Within r2SCAN+rVV10, Ta(NMe2)5 adsorbed on bare bixbyite Y2O3(111) (coverage 0.52 per nm², intact) is found to have a shortest bond length between an C atom of the adsorbate and an Y atom of the surface of 2.95 Å, a shortest bond length between an N atom of the adsorbate and an Y atom of the surface of 2.47 Å, a shortest bond length between an Ta atom of the adsorbate and an O atom of the surface of 2.01 Å, a largest Ta-N bond length change upon adsorption of 0.348 Å, a largest C-H bond length change upon adsorption of -0.015 Å and a largest C-N bond length change upon adsorption of 0.014 Å.